With LAK on r2SCAN geometries, we obtain for an In atom (bonded to 6 O at 2.09 to 2.35 Å) in amorphous-phase InGaZnO4 (defect-free, melt-quenched sample 8) (remark: such values missed their lab check, which had only other elements; a learned potential made the glass) a ¹¹⁵In NMR quadrupolar coupling parameter C_Q of 137 MHz.
Calculations on an In atom (bonded to 5 O at 2.05 to 2.23 Å) in amorphous In-Ga-Zn oxide (In:Ga:Zn = 5:1:3) (defect-free, quenched sample 3) with LAK on r2SCAN geometries (remark: such values missed their lab check, which had only other elements; a learned potential made the glass) yield a ¹¹⁵In NMR quadrupolar coupling parameter C_Q of -161 MHz.
With LAK on r2SCAN geometries, we obtain for an In atom (bonded to 6 O; to 5 O without the defect; 3.98 Å from the defect) at an O vacancy holding one H (charge -1; as H on metal; the missing O was bonded to 3 In; nearest metals In at 2.1 Å, In at 2.4 Å, In at 2.5 Å, In at 3.2 Å and In at 3.6 Å) in amorphous-phase In2O3 (remark: such values missed their lab check, which had only other elements; a learned potential made the glass; it may ionize in a larger cell; metals trap two of the electrons, and in HSE06 such forms are almost never as stable as charge +1; includes a lasting rearrangement of the glass) a ¹¹⁵In NMR quadrupolar coupling parameter C_Q of -296 MHz.
Calculations on an In atom (with a share of the trapped electrons; neighbours O at 2.09, 2.19, 2.26 and 2.32 Å; nearest metal Ga at 2.65 Å; 1.73 Å from the defect) at an O vacancy (charge 0; the missing O was bonded to 1 In and 2 Ga; nearest metals Ga at 1.5 Å, In at 1.7 Å, Ga at 2.9 Å, In at 3.0 Å and Zn at 3.2 Å) in amorphous In-Ga-Zn oxide (In:Ga:Zn = 4:2:3) with HSE06 on r2SCAN geometries (remark: such values missed their lab check, which had only other elements; a learned potential made the glass) yield a ¹¹⁵In NMR quadrupolar coupling parameter C_Q of -368 MHz and an electric-field-gradient (EFG) asymmetry η of 0.05.